Calculated properties

Calculations on Al4N2AsSb (space group P3m1, trigonal) with MACE-MPA-0 (machine-learned potential) yield a V/N of 16.8 Å3/atom.